{"compound": "silicon", "system": "boron–aluminum defect pair (B_Si–Al_Si), energetically preferred configuration in each charge state", "method": "DD-r2SCAN", "remark": "the pair may not be bound", "minimum eigenvalue of the elastic dipole tensor P(q = -2), electron chemical potential at the VBM (positive for a defect that expands the host) [eV]": -8.2, "intermediate principal double-force moment of the defect (elastic dipole, positive = expansive), charge -2, Fermi level at the top of the valence band [eV]": -8.2, "P_max(q = -2, EF = E_VBM), largest eigenvalue of the elastic dipole tensor (positive = expansion) [eV]": -7.3}
{"compound": "a single Ag adatom on Cu(100) under 1.5% of biaxial tension", "method": "transition-state theory on r2SCAN+rVV10", "remark": "not checked against measurements; the prefactor is assumed, and may be tenfold off", "rate constant kex(25 °C) per path for exchange with a surface atom [s⁻¹]": 0.00025, "rate constant kex(100 °C) per path for exchange with a surface atom [s⁻¹]": 0.41, "rate constant kex(250 °C) per path for exchange with a surface atom [s⁻¹]": 1900, "rate constant kex(400 °C) per path for exchange with a surface atom [s⁻¹]": 200000}
{"compound": "CF₄ adsorbed on AlN(0001) with NH₂ on 3/4 of the top Al atoms and NH₃ on the remaining 1/4", "system": "molecular adsorption, coverage 1.00 nm⁻²", "method": "r2SCAN+rVV10", "remark": "not checked against measurements; the slab has an unscreened polarization field", "adsorption energy (negative if bound) [eV]": -0.22}
{"compound": "the aqueous cleavage of the Si-F bond of SiH2(SiH3)-F (a cluster model of silicon after a halogen's etch) by acid hydrolysis with H3O⁺", "system": "3 further explicit waters, etchant at 1 mol/L, associative path", "method": "ωB97M-V/SMD//B3LYP-D4", "remark": "this method missed its lab check; probably too high, as the hydronium must stay beside the bond", "free energy of activation ΔG_act (25 °C, max. rise from reactants or any prior minimum) [kJ mol⁻¹]": 72.3, "log10 of the per-bond transition state theory rate in s⁻¹ at 25 °C in 1 M etchant": 0.1, "log k2 (Eyring, per bond, k2 in M⁻¹ s⁻¹, 25 °C, infinite dilution)": 0.1}
{"compound": "tungsten", "space_group": "No. 229", "system": "C trapped at a vacancy, C neighboring 5 W, incl. vacancy formation, μ_C from CH₄ with H₂ as product", "method": "r2SCAN+rVV10 on rescaled r2SCAN geometries", "remark": "not checked against measurements", "solution energy without ZPE correction [eV]": 4.81, "dissolution energy with r2SCAN zero-point correction [eV]": 4.25}
{"compound": "AlCpCl adsorbed on Al-terminated γ-TiAl(110)", "method": "rev-vdW-DF2", "remark": "some starts fell apart, so it may be short-lived", "sum of net atomic Bader charges over the adsorbate [e]": -0.80, "adsorption-induced work function change at a coverage of one adsorbate per 1.37 nm² [eV]": -0.13, "top harmonic vibrational frequency of the adsorbed species [cm⁻¹]": 3138}
{"compound": "CoCl₂(ads) → CoCl(ads) + Cl(ads) on CoSi(100) with mixed Co/Si termination", "method": "harmonic transition-state theory on optB88-vdW//rev-vdW-DF2", "remark": "the same calculation in rev-vdW-DF2 missed its lab check on barriers", "200 °C forward rate constant, log10(k/s⁻¹)": 6.2, "300 °C forward rate constant, log10(k/s⁻¹)": 7.4, "400 °C forward rate constant, log10(k/s⁻¹)": 8.2, "lg(k_rev/s⁻¹) at 300 °C, site-normalised, unit coverages": 10.9, "log10 of the reactive sticking probability at 300 °C": 0.0}
{"compound": "Al(CH₃)Br₂* fragmentation step giving AlBr₂* + CH₃* on an Mo(111) slab", "method": "RPBE//rev-vdW-DF2", "remark": "this method puts whole depositions too far uphill", "surface reaction energy ΔE, each adsorbate in its own cell [eV]": 0.10}
{"compound": "H₂O on GaN(101̄0) with full NH₂ coverage of the top Ga atoms and full H coverage of the top N atoms (one per atom)", "system": "molecular adsorption, coverage 1.01 nm⁻²", "method": "r2SCAN+rVV10", "remark": "not checked against measurements", "adsorption energy (negative if bound) [eV]": -0.58}
{"compound": "amorphous In-Ga oxide (In:Ga = 1:5)", "system": "Ga atom (neighbours O at 1.83, 1.83 and 1.85 Å; nearest metal Ga at 2.84 Å; 1.91 Å from the defect) with the most spin in its sphere at an O vacancy (charge +1; the missing O was bonded to 4 Ga; nearest metals Ga at 1.9 Å, Ga at 2.2 Å, Ga at 2.3 Å, Ga at 2.4 Å and Ga at 3.5 Å)", "method": "HSE06 on r2SCAN geometries", "remark": "a learned potential made the glass; it may ionize in a larger cell; this form is never the stable one in HSE06", "integrated s spin density within the atom's PAW sphere [electrons]": 0.102, "p-electron spin moment of the atom within its PAW sphere [electrons]": 0.094, "d spin density integrated over the atom's PAW sphere [electrons]": 0.013}
{"compound": "gaseous Ru(CO)4(PH3)", "system": "name: tetracarbonyl(phosphine)ruthenium", "method": "ωB97M-V//ωB97X-D3(BJ)", "remark": "not checked against measurements", "VIE [eV]": 7.85, "IE_ad [eV]": 6.90}
{"compound": "bare Ru(0001)", "system": "C atom (bonded to 2 H, C and S) of intact adsorbed HexSH, coverage 0.99 per nm²", "method": "r2SCAN ΔSCF on r2SCAN+rVV10 geometries", "remark": "its lab check passed, but had no case like this; at best metastable, as a reacted form is lower", "C 1s core-electron binding energy (CEBE) from EF on a scale anchored to one measured line [eV]": 284.96}
{"compound": "indium arsenide", "system": "hydrogen in an interstitial position, q = +1", "method": "DFT-PBEsol", "remark": "the host's gap nearly or wholly closes in this functional; rough, as an atom is too loosely held to be harmonic", "radial force constant of the shortest H–As pair [eV/Å²]": 13.2, "radial force constant of the shortest H–In pair [eV/Å²]": 0.7, "bond-stretching force constant between hydrogen and each of its 2nd to 4th closest indium atoms [eV/Å²]": 0.0}
{"compound": "Au(PF₃) + Cl⁻ channel of DEA to gaseous AuCl(PF₃)", "method": "PBE0-D3(BJ)//ωB97X-D3(BJ)", "remark": "not checked against measurements", "Eth (thermochemical, 0 K) [eV]": 0.98}
{"compound": "the gas-phase ion-pair formation e⁻ + SnO(OH)2 → SnO(OH)⁺ (rearranged) + OH⁻ + e⁻", "method": "ωB97M-V//ωB97X-D3(BJ)", "remark": "not checked against measurements", "Eth (thermochemical, 0 K) [eV]": 9.88}
{"compound": "capacitor at V = 0 (film: wurtzite Al₀.₆₇Sc₀.₃₃N (0001), both electrodes: CoAl (001) with Al termination)", "system": "8 cation layers, cation-ordered alloy with the minority species in zigzag chains, CsCl-structured CoAl strained into lattice match with the film, sharp-interface monodomain model", "method": "r2SCAN+rVV10", "remark": "the same calculation in HSE06 missed its lab check; sensitive to spin", "n-type Schottky barrier with polarisation pointing away from the interface [eV]": 0.63, "electron SBH at the interface on the head side of the polarization vector [eV]": 1.54, "hole injection barrier at the electrode from which the polarization points away [eV]": 2.76, "EF − EV at the interface that the polarisation points towards [eV]": 1.85}
{"compound": "gas-phase dissociation GeH(vinyl) → Ge(vinyl) + H", "method": "ωB97M-V//ωB97X-D3(BJ)", "remark": "not checked against measurements", "BDE(0 K) [eV]": 2.94}
{"compound": "gas-phase DEA reaction TaCl₂Br + e⁻ → TaClBr⁻ + Cl", "method": "CCSD(T)//ωB97X-D3(BJ)", "remark": "not checked against measurements; a ground state's spin is unsure", "Eth (thermochemical, 0 K) [eV]": 3.03}
{"compound": "clean C54-TiSi₂(001)", "system": "reaction Ru(acac)2(CO)2 → Ru(acac)(CO)2* + acac* (with further changes of bonds; Ru(acac)2(CO)2 = bis(acetylacetonato)dicarbonylruthenium), A = 1.57 nm² per cell", "method": "RPBE//r2SCAN+rVV10", "remark": "r2SCAN+rVV10 missed its lab check on barriers; a higher saddle may lie on the way; crowded by its periodic images; its electronic state is in doubt; other bonds change too; the slab has a lower form", "transition-state level, with the zero of energy at the separated reactants [eV]": -0.45}
{"compound": "amorphous In-Ga-Zn oxide (In:Ga:Zn = 2:1:2)", "system": "O vacancy (charge +1; the missing O was bonded to 2 In, 1 Ga and 1 Zn; nearest metals Ga at 1.8 Å, Zn at 1.9 Å, In at 2.7 Å, In at 2.8 Å and Zn at 3.3 Å)", "method": "LAK on r2SCAN geometries", "remark": "not checked against measurements; a learned potential made the glass; this form is never the stable one in HSE06", "standard deviation of the full EPR spectrum due to In, Ga and H hyperfine splittings [mT]": 37.6, "rms width of the whole ESR spectrum from In, Ga and H hyperfine coupling with the dominant nucleus omitted [mT]": 9.6, "spin PR (fraction of the ~160-atom supercell)": 0.061}
{"compound": "amorphous HfO₂ with 6.7 OH per 100 Å² of surface", "system": "inhibitor layer of 1-hexyne (bound by BuCCH + OH* → C6H9* + H2O), A = 1.19 nm² per cell", "method": "optB88-vdW//r2SCAN+rVV10", "remark": "r2SCAN+rVV10 missed its lab check on layers' densities and losses; one patch of a glass that a learned potential made; the full layer is unfavourable at 200 °C and 100 Pa", "saturation coverage, until sites run out or further molecules gain over 0.7 eV less than the first [molecules per nm²]": 5.9}
{"compound": "•N≡Ga3 center near the interface of Al₂SiO₅ on GaN(0001)", "system": "1.1 Å into the GaN from interface 2, the N face, (000-1), of GaN against Al2SiO5, total charge 0, reaction: among the atoms of N• + H2, a step that breaks N-H and forms N-H", "method": "DFT (r2SCAN)", "remark": "one path at one site in one model; a more direct path may be much lower; not checked against measurements", "ΔE‡ (forward) [eV]": 0.62, "reverse activation energy [eV]": 0.62}
{"compound": "gas-phase reaction SiF3(NEt2) → SiHF3 + EtN=CHMe", "method": "ωB97M-V//PBE0-D3(BJ)", "remark": "not checked against measurements", "enthalpy of reaction at 298 K [kJ mol⁻¹]": 150.0, "ΔGr at 298 K and 1 bar [kJ mol⁻¹]": 100, "ΔGr at 500 K and 1 bar [kJ mol⁻¹]": 63, "ΔGr at 700 K and 1 bar [kJ mol⁻¹]": 27}
{"compound": "gaseous C2H2", "system": "name: acetylene", "method": "ωB97X-D3(BJ)", "R_C–H [Å]": 1.066, "C–C distance [Å]": 1.196}
{"compound": "rhodium aluminide", "space_group": "No. 221", "system": "Ru on Rh's site at the antiphase boundary on (110), fault vector 1/2[11̄1], slid laterally off the ideal configuration", "method": "RPBE on r2SCAN geometries", "remark": "not checked against measurements", "segregation energy at the site closest to the fault plane (negative = bound) [eV]": 0.594, "ΔE_seg (most favorable site near the fault, negative = segregation favored) [eV]": 0.137}
{"compound": "W(CH₂)(CH₃)(ads) → W(CH₃)(ads) + CH₂(ads) on Si-terminated t-WSi₂(112)", "method": "harmonic transition-state theory on r2SCAN+rVV10//rev-vdW-DF2", "remark": "the same calculation in rev-vdW-DF2 missed its lab check on barriers", "200 °C forward rate constant, log10(k/s⁻¹)": -0.8, "300 °C forward rate constant, log10(k/s⁻¹)": 1.8, "400 °C forward rate constant, log10(k/s⁻¹)": 3.6}
{"compound": "InGaZnO₄ with an amorphous structure", "system": "O atom (bonded to 3 In; 3.21 Å from the defect) at interstitial H (charge -1; as H on metal; nearest metals Zn at 1.6 Å, Ga at 1.8 Å, Ga at 2.7 Å, In at 3.1 Å and Ga at 3.3 Å)", "method": "HSE06 on r2SCAN geometries", "remark": "such values missed their lab check; a learned potential made the glass; usually not the lowest form at this charge", "¹⁷O quadrupole coupling constant (C_Q) [MHz]": 5.96}
{"compound": "In-Ga-Zn oxide (amorphous, 4:2:3 metal atomic ratio)", "system": "O atom (of a hydroxyl; neighbours Zn at 1.94 Å (which has 5 O), In at 2.11 Å (5 O); H at 1.017 Å; 1.02 Å from the defect) at interstitial H (charge +1; as a hydroxyl; nearest metals Zn at 2.3 Å, In at 2.4 Å, Ga at 2.5 Å, Zn at 2.7 Å and In at 3.0 Å), broadening width 1 eV, energies corrected to reproduce the experimental peak in ZnO", "method": "LAK with a full core hole on r2SCAN geometries", "remark": "not checked against measurements; a learned potential made the glass; includes a lasting rearrangement of the glass", "O K-edge σ_abs at peak 1 of 4 [Mb]": 0.96, "σ_peak (O K-edge, 2nd of 4 peaks) [Mb]": 0.75, "O K-edge absorption cross section at the 3rd of 4 peaks [Mb]": 1.15, "O K-edge NEXAFS peak height (absolute cross section, 4th of 4 peaks) [Mb]": 0.41}
{"compound": "InCl3 adsorbed on bare Rh(111)", "system": "coverage 1.01 per nm², intact", "method": "r2SCAN+rVV10", "remark": "this method missed its lab check; counts from the monomer, though the vapour can be largely dimers; at best metastable, as a reacted form is lower in r2SCAN+rVV10", "adsorption energy (negative if bound) [eV]": -3.03}
{"compound": "Ir₃Y₅", "space_group": "No. 193", "system": "cell and coordinates from the r²SCAN meta-GGA", "method": "r2SCAN + SOC + Boltzmann transport with a constant relaxation time", "remark": "the same calculation in r2SCAN missed its lab check on Hall coefficients for a constant mean free path; the structure isn't fully relaxed; the mean Hall coefficient's sign depends on the scattering that is assumed", "weak-field ordinary Hall coefficient at 295 K with the magnetic field along the a axis [×10⁻¹⁰ m³/C]": 4.69, "ordinary Hall resistivity per unit field ρH/B at 295 K for weak B along c (negative for electron-like conduction) [×10⁻¹⁰ m³/C]": 3.00, "ordinary RH at 295 K (low-field limit, directional average, negative if electron-like) [×10⁻¹⁰ m³/C]": 4.12}
{"compound": "surface reaction BHOCH(CH₂N(CH₃)₂)(CH₃)(ads) → dmap(ads) + BH(ads) on Ni(111)", "system": "dmap: 1-dimethylamino-2-propoxide", "method": "optB88-vdW//rev-vdW-DF2", "remark": "the same calculation in rev-vdW-DF2 missed its lab check", "forward activation barrier from the adsorbed reactant [eV]": 1.31}
{"compound": "gaseous AuBr3", "system": "name: gold tribromide", "method": "r2SCAN-D4//ωB97X-D3(BJ)", "ΔE_elec(triplet − singlet) [eV]": 0.49}